r2SCAN+U run on GaMnCa2O5 (space group Pnma, no. 62) finished: one-dimensional rms displacement of Ca atoms at 298 K = 0.086 Å, one-dimensional rms displacement of Mn atoms at 298 K = 0.067 Å, one-dimensional rms displacement of Ga atoms at 298 K = 0.072 Å, one-dimensional rms displacement of O atoms at 298 K = 0.091 Å
PBEsol+U run on Pd4SrO8 (space group R-3m, no. 166) finished: largest ωLO among the polar modes = 603 cm⁻¹